{"compound": "0.25 ML O(fcc)/Ir(111)-(2×2)", "system": "surface Ir atom (bonded to 9 Ir, and to Al of the adsorbate; 1.2 Å below the adsorbate-free surface's top heavy atom) beside reacted AlHMe2 (split into CH3Al (on Ir and O), H (on Ir) and CH3 (on O)), coverage = 0.98/nm2", "method": "PBEsol ΔSCF on r2SCAN+rVV10 geometries", "remark": "its lab check passed, but had no case like this; other products may be lower", "Ir 4f7/2 BE (vs. EF, one-point calibration to experiment) [eV]": 60.40, "XPS chemical shift of Ir 4f7/2 from the substrate component [eV]": -0.41}